First-principles data

r2SCAN+rVV10 gives Hf(OMe)4 adsorbed on Mo(110), with half a layer of O in threefold hollows (2×1) (coverage 0.89 per nm², intact) a d$_{min}$(O_ads-Mo_surf) of 2.19 angstrom, a d$_{min}$(Hf_ads-O_surf) of 2.20 angstrom, a largest change in Hf-O bond length on adsorption of 0.293 angstrom and a largest change in C-O bond length on adsorption of 0.056 angstrom.
vdW-DF2 gives SiMe3(OMe) adsorbed on bare β-Mo2N(001) (coverage 0.69 per nm², intact) (remark: the surface is metastable, as it has a lower form) a d$_{min}$(O_ads-Mo_surf) of 2.45 angstrom.
rev-vdW-DF2 gives OH adspecies on the Si termination of Mo$_{5}$Si$_{3}$(110) a d$_{min}$(O–Mo), adsorbate O to surface Mo of 2.12 angstrom and an intra-adsorbate O–H bond length of 0.97 angstrom.